First-principles data

| Formula | Case | Functional | Remark | Result |
|---|---|---|---|---|
| N_Se-substituted γ-InSe (R3m) at an N fraction of 2% on the Se site, 3.4×10²⁰ cm⁻³ | bulk layered crystal, periodic array of neutral dopants, site beside 3 In (in its layer's lower half, along z), at the undoped r2SCAN+rVV10 lattice, site symmetry 3m | r2SCAN+rVV10 | not checked against measurements; another form is close in energy, and other methods may prefer it | average N nearest-neighbor distance 2.138 Å; distance of N from the ideal lattice position 0.68 Å; supercell magnetic moment per dopant atom 0.97 Bohr magnetons; mean undoped-host bond length at the substitution site 2.645 Å; average linear lattice expansion if the cell were free to relax -0.249 %; stress-free strain along c -0.285 % |
| N-doped CdTe (F-43m, 2.3×10²⁰ cm⁻³, 1.56% of Te sites substituted) | ordered neutral dopants, undoped-host lattice (r2SCAN+rVV10), site sym. -43m | r2SCAN | not checked against measurements | average N nearest-neighbor distance 2.184 Å; distance of N from the ideal lattice position 0.00 Å; mean undoped-host bond length at the substitution site 2.822 Å |